Within PBE+D3, orthorhombic tungsten ditelluride (remark: without LO-TO splitting) is found to have a top zone-centre optical mode of 234 cm⁻¹.